DFT results

At the DFT-r2SCAN level, an O–N defect pair (Oᵢ–N_Si) in diamond cubic Si (Fd3̄m) (charge +1, Cs symmetry, local vibrational mode: the highest of 3, an asymmetric Si-O-Si stretch) shows a harmonic frequency ω of 1093 cm⁻¹, an ω_harm (64-site cell, 1 k-point) of 1104 cm⁻¹ and a harmonic wavenumber after ¹⁶O → ¹⁸O isotopic substitution of the defect's oxygen of 1043 cm⁻¹. At the rev-vdW-DF2 level, the band of the torsion of OH bonded to Si (one mode per cell) at the reacting site before the step O-H* + O-SiMe2(NMe2)* → (O)2SiMe2* + HNMe2 (earlier: SiMe2(NMe2)2 binds at O-H and loses NMe2 as HNMe2) on amorphous SiO2 with 4.1 OH per nm² (1.5 nm² cell) (remark: such values missed their lab check in r2SCAN+rVV10; one small patch, and a learned potential made the glass) shows a harmonic frequency ω of 886 cm⁻¹.